DFT results

When CdAlSbSe (R3m) (-1.2% biaxial strain in the (0001) plane) is calculated with PET-OMat-S (machine-learned potential), the strain energy per atom is 2.507 meV/atom and the mean biaxial stress (tension positive) is -1.120 GPa.
We ran SevenNet-l3i5 (machine-learned potential) on cubic tungsten germanide WGe (P2<sub>1</sub>3) (uniaxial [111] strain of -4.5%, laterally clamped) and found that its strain energy per atom is 28.71 meV/atom and its axial stress under uniaxial loading (tensile positive) is -14.09 GPa.
When Heusler Co2MnGa (Fm-3m) (+1.6% uniaxial strain along [110], other dimensions held) is calculated with MACE-MPA-0 (machine-learned potential), the strain energy per atom is 3.031 meV/atom and the axial stress under uniaxial loading (tensile positive) is 5.037 GPa.
We ran PET-OMat-S (machine-learned potential) on Ruddlesden–Popper Sr<sub>3</sub>Ti<sub>2</sub>O<sub>7</sub> (I4/mmm) (strained +2.25% in shear between [100] and [001]) and found that its strain energy per atom is 1.619 meV/atom and its τ<sub>shear</sub> is 1.752 GPa.
We ran CHGNet 0.3.0 (machine-learned potential) on CaYIrRh3 (R3m) (+1.2% shear strain between [0001] and [1-100]) and found that its strain energy per atom is 0.315 meV/atom and its τ<sub>shear</sub> is 0.467 GPa.
We ran rMS-RPBEl on cubic barium aluminum niobium oxide Ba<sub>2</sub>AlNbO<sub>6</sub> (Fm-3m) (+2.4% uniaxial strain parallel to [111]) and found that its strain energy per atom is 6.353 meV/atom and its axial stress under uniaxial loading (tensile positive) is 6.751 GPa.
When CuPbAsO4 (P-1) (-0.75% biaxial strain in the (001) plane) is calculated with PET-OMat-S (machine-learned potential), the strain energy per atom is 0.415 meV/atom and the mean biaxial stress (tension positive) is -0.532 GPa.
When triclinic indium bismuth tantalum oxide InBiTa<sub>2</sub>O<sub>8</sub> (P-1) (-0.8% biaxial strain parallel to (001)) is calculated with MACE-MPA-0 (machine-learned potential), the strain energy per atom is 1.079 meV/atom and the mean biaxial stress (tension positive) is -1.658 GPa.
When cubic lanthanum iron fluoride LaFeF<sub>6</sub> (Fm-3m) (+1.6% biaxial strain parallel to (110)) is calculated with PET-OMat-S (machine-learned potential), the strain energy per atom is 3.407 meV/atom and the mean biaxial stress (tension positive) is 1.694 GPa.
We ran GGA-PBEsol on monoclinic CsRbMg<sub>3</sub>SiAs<sub>4</sub> (P2) (strained +4.5% in shear between [010] and [100]) and found that its strain energy per atom is 4.347 meV/atom and its τ<sub>shear</sub> is 1.145 GPa.
We ran r²SCAN on Sb2O5 (Fdd2) (+2% biaxial strain in the (001) plane) (remark: doubtful: two programs disagree under PBEsol) and found that its strain energy per atom is 4.005 meV/atom and its mean biaxial stress (tension positive) is 2.122 GPa.
We ran r²SCAN on trigonal ordered ScIn<sub>0.5</sub>Ga<sub>0.5</sub>O<sub>3</sub> (P-3m1) (-2% uniaxial strain parallel to [0001]) and found that its strain energy per atom is 3.910 meV/atom and its axial stress under uniaxial loading (tensile positive) is -4.836 GPa.